Q: What does r²SCAN+rVV10 give for NaLiHg$_2$Cl$_6$ (R$\bar{3}$)?
A: The m$_e$* is 0.58 m0.

Task: estimate the r2SCAN meta-GGA result for germanium triphosphide (GeP$_3$) (Pmm2).
Answer: unscreened intraband plasma energy 6.48 eV, lowest bare plasma energy over all polarisations 3.20 eV, absorptance averaged over the solar spectrum in the opaque limit 39 %, visible transmittance T$_{vis}$ at a film thickness of 10 nm 17 %, spectral width of the hyperbolic regime 1.12 eV and average interband ε₂ between 800 and 2500 nm 16

Task: estimate the r2SCAN meta-GGA result for Y$_5$In$_2$As (I4/mcm).
Answer: real part of the relative permittivity at 633 nm -2.6 and dielectric loss factor ε″ at 633 nm wavelength 16

Q: What does r2SCAN meta-GGA give for BaPd$_3$Sb$_2$ (C2/m)?
A: The shortest Pd–Sb distance is 2.58 Å and the shortest Ba–Pd distance is 3.57 Å.

Task: estimate the r2SCAN meta-GGA result for HfTaN (C2/m).
Answer: ΔH$_f$ -1.2 eV/atom

Task: estimate the r²SCAN+U result for bastnaesite cerium carbonate fluoride.
Answer: bulk/shear modulus ratio 2.32, speed of longitudinal sound waves 5.86 km s⁻¹, shear wave velocity 3.06 km s⁻¹, Debye sound velocity v$_D$ 3.43 km s⁻¹, θ$_D$ 447 K and κ$_{min}$ 1.3 W/m-K

Task: estimate the r²SCAN+rVV10 result for C$_7$H$_3$OClF$_2$ (P$\bar{1}$).
Answer: ΔH$_f$ -0.4 eV/atom

Task: estimate the HSE06 hybrid DFT result for CaAcTcN4 (P21/m).
Answer: theoretical minimum direct energy gap 2.66 eV, theoretical band gap with SOC 2.53 eV and theoretical direct band gap with SOC 2.66 eV

Task: estimate the r2SCAN meta-GGA result for Rb$_2$Bi(IO$_3$)$_5$ (Aem2).
Answer: ⟨V$_{Bader}$⟩(Rb) 26.3 Å3, ⟨V$_{Bader}$⟩(Bi) 16.9 Å3, ⟨V$_{Bader}$⟩(I) 16.7 Å3 and ⟨V$_{Bader}$⟩(O) 16.6 Å3

Task: estimate the r2SCAN meta-GGA result for K2BiIO6 (Fm-3m).
Answer: per-atom electron population of the occupied I(5p) states 1.4, occupied I 5p band centre relative to the VBM -6.15 eV, per-atom electron population of the occupied O(2p) states 5.1 and occupied O 2p band centre relative to the VBM -2.21 eV

Q: What does r2SCAN meta-GGA give for Sc$_6$P$_2$S$_3$ (C2/m)?
A: The per-atom electron population of the occupied Sc(3d) states is 1.9, the centre of gravity of the occupied Sc 3d states with respect to the Fermi energy is -2.94 eV, the per-atom electron population of the occupied P(3p) states is 4.1, the centre of gravity of the occupied P 3p states with respect to the Fermi energy is -3.54 eV, the per-atom electron population of the occupied S(3p) states is 4.8 and the centre of gravity of the occupied S 3p states with respect to the Fermi energy is -5.42 eV.

Task: estimate the r2SCAN meta-GGA result for Na3Ce2MnS6 (C2/m).
Answer: magnetic moment per atom 0.5 Bohr magnetons per atom

Task: estimate the r2SCAN meta-GGA result for Li$_4$Si$_2$H (Cmmm).
Answer: per-atom electron population of the occupied Si(3p) states 3.4, centre of gravity of the occupied Si 3p states with respect to the Fermi energy -2.94 eV, per-atom electron population of the occupied H(1s) states 1.6 and centre of gravity of the occupied H 1s states with respect to the Fermi energy -5.05 eV

Q: What does r²SCAN + SOC give for AlNbO4 (C2/m)?
A: The valence-band spin-splitting energy is 0.00 meV, the valence-band spin-splitting constant is 0.00 eV Å, the conduction-band spin splitting is 0.00 meV and the CB spin-splitting coefficient α is 0.00 eV Å.

Q: What does r²SCAN+rVV10 give for Ba$_2$Bi$_2$O$_2$Se$_3$ (C2/m)?
A: The VB1–VB2 splitting is 0.90 eV.

Q: What does r²SCAN+U shifted to the HSE06 gap give for Ba$_2$FeV$_2$O$_9$ (P2$_1$/m)?
A: The index of refraction for 589 nm light polarized perpendicular to the bc-plane is 2.18, the n$_c$(589 nm) is 2.29 and the refractive index n$_b$ at 589 nm is 2.49.

Q: What does r2SCAN meta-GGA give for Pt3ZnAl2 (P4/mmm)?
A: The mean atomic volume is 14 Å3/atom.

Task: estimate the r²SCAN+rVV10 shifted to the HSE06 gap result for C$_{12}$H$_{16}$CoN$_2$O$_6$ (C2/c).
Answer: n (λ = 589 nm, E at 15° to c) 1.54, refractive index n$_b$ at 589 nm 1.73 and refractive index at 589 nm in a direction 33° from the a axis 1.74

Task: estimate the r²SCAN + SOC result for Ba$_6$RhN$_2$Cl$_3$ (C2/m).
Answer: valence-band spin-splitting energy 0.00 meV, valence-band spin-splitting constant 0.00 eV Å, conduction-band spin splitting 0.00 meV and CB spin-splitting coefficient α 0.00 eV Å

Task: estimate the r2SCAN meta-GGA result for SrNi$_2$Ir (R$\bar{3}$m).
Answer: mean atomic volume 19 Å3/atom

Task: estimate the r2SCAN meta-GGA result for LaCu3Ge (Cmcm).
Answer: ⟨V$_{Bader}$⟩(La) 21.4 Å3, ⟨V$_{Bader}$⟩(Cu) 15.5 Å3 and ⟨V$_{Bader}$⟩(Ge) 20.4 Å3

Task: estimate the r2SCAN meta-GGA result for HfTiPd6 (P4/mmm).
Answer: DOS at the Fermi level 0.19 per eV per atom

Task: estimate the r2SCAN meta-GGA result for RbGaAs2O7 (P-1).
Answer: VB1–VB2 splitting 0.09 eV

Task: estimate the r²SCAN+U result for Ba$_2$Gd$_2$Co$_4$O$_{11}$ (P2/m).
Answer: shortest Co–O distance 1.81 Å, shortest Gd–O distance 2.47 Å and shortest Ba–O distance 2.76 Å

Task: estimate the r²SCAN+rVV10 shifted to the HSE06 gap result for C$_9$H$_{11}$N$_3$O$_2$ (P$\bar{1}$).
Answer: refractive index in the long-wavelength limit 1.70, electronic dielectric constant 2.89, index of refraction at 589 nm 1.73, long-wavelength refractive-index anisotropy 0.325, birefringence value (Δn) at λ = 589 nm 0.372 and Abbe value 28

Q: What does r2SCAN meta-GGA give for W3Ir5 (Cmmm)?
A: The real part of the relative permittivity at 633 nm is -2.0 and the dielectric loss factor ε″ at 633 nm wavelength is 36.

Q: What does r2SCAN meta-GGA give for Y$_3$Rh$_2$In$_3$ (P$\bar{6}$2m)?
A: The per-atom electron population of the occupied Y(4d) states is 2.0, the centre of gravity of the occupied Y 4d states with respect to the Fermi energy is -2.20 eV, the per-atom electron population of the occupied Rh(4d) states is 8.5, the centre of gravity of the occupied Rh 4d states with respect to the Fermi energy is -2.18 eV, the per-atom electron population of the occupied In(5s) states is 1.1 and the centre of gravity of the occupied In 5s states with respect to the Fermi energy is -5.75 eV.

Q: What does r²SCAN+rVV10 give for NaSrBiCl6 (P-31c)?
A: The m$_e$* is 3.60 m0.

Q: What does r2SCAN meta-GGA give for BaPt2In2 (I4/mmm)?
A: The shortest Pt–In distance is 2.70 Å and the shortest Ba–Pt distance is 3.57 Å.

Task: estimate the r2SCAN meta-GGA result for Sc$_2$Cu$_4$Be$_3$ (Fmmm).
Answer: nearest-neighbour spacing d(Be–Be) 2.30 Å, shortest Cu–Be distance 2.37 Å and shortest Sc–Cu distance 2.70 Å

Task: estimate the r2SCAN meta-GGA result for Ca$_2$CoGe$_2$ (C2/m).
Answer: per-atom electron population of the occupied Co(3d) states 7.9, centre of gravity of the occupied Co 3d states with respect to the Fermi energy -2.12 eV, per-atom electron population of the occupied Ge(4s) states 1.6, centre of gravity of the occupied Ge 4s states with respect to the Fermi energy -8.43 eV, per-atom electron population of the occupied Ge(4p) states 3.6 and centre of gravity of the occupied Ge 4p states with respect to the Fermi energy -2.28 eV

Task: estimate the r2SCAN meta-GGA result for CuAuSi (F-43m).
Answer: 450 nm reflectance 29 %, 550 nm reflectance 88 %, 633 nm reflectance 93 % and 650 nm reflectance 94 %